vdW-DF-C09 predicts that trigonal Li3Ta2BiO9 in P-3m1 has a theoretical minimum direct energy gap of 2.061 eV.